With ωB97M-V without VV10//ωB97X-D3(BJ), we obtain for gaseous SiH2(C2H4) (name: (ethylene)dihydridosilicon) (remark: not checked against measurements) a mean static electronic polarizability of 7.84 Å³. With ωB97M-V without VV10//ωB97X-D3(BJ), we obtain for gaseous Si(NC4H8) (name: (pyrrolidino)silicon) (remark: not checked against measurements) a mean static electronic polarizability of 14.0 Å³. With ωB97M-V without VV10//ωB97X-D3(BJ), we obtain for gaseous BiOCl (name: chlorooxobismuth) (remark: not checked against measurements) a mean static electronic polarizability of 8.76 Å³. Calculations on gaseous ZrMeF3 (name: trifluoro(methyl)zirconium) with ωB97M-V without VV10//ωB97X-D3(BJ) (remark: not checked against measurements) yield a mean static electronic polarizability of 7.61 Å³.